DFT results

gallium nitride GaN, lithium-for-gallium substitution neighboring a sulfur-for-nitrogen substitution, spin state with total moment 2 μB for defect charge +1 and 1 μB for defect charge 0 by DD-r2SCAN (remark: such values missed their lab check) → effective phonon energy at charge +1, +1/0 configuration coordinate 34 meV, relaxation energy in charge state 0, from the equilibrium geometry of charge state +1 0.75 eV, Huang–Rhys factor for lattice relaxation after the charge-state change +1 → 0, evaluated in charge state 0 17, effective phonon energy at charge 0, +1/0 configuration coordinate 40 meV, full width at half maximum of the emission band at 0 K for electron capture at charge +1 0.45 eV
bixbyite In₂O₃, interstitial fluorine atom, spin state with total moment 1 μB for defect charge 0 and 0 μB for defect charge -1 by DD-r2SCAN (remark: one vibration describes it poorly; such values missed their lab check) → effective phonon energy at charge 0, 0/-1 configuration coordinate 21 meV, Huang–Rhys factor for lattice relaxation after the charge-state change 0 → -1, evaluated in charge state -1 60, effective phonon energy at charge -1, 0/-1 configuration coordinate 27 meV
tetragonal TiSrO₃ in I4/mcm, #140, aluminum-for-titanium substitution, spin state with total moment 1 μB for defect charge 0 and 0 μB for defect charge -1 by HISS (remark: one charge is never the lowest (negative U); depends on the cell's size; may include a distortion of the host itself; such values missed their lab check) → effective phonon energy at charge 0, 0/-1 configuration coordinate 39 meV, relaxation energy in charge state -1, from the equilibrium geometry of charge state 0 1.41 eV, Huang–Rhys factor for lattice relaxation after the charge-state change 0 → -1, evaluated in charge state -1 31, effective phonon energy at charge -1, 0/-1 configuration coordinate 40 meV, full width at half maximum of the emission band at 0 K for electron capture at charge 0 0.60 eV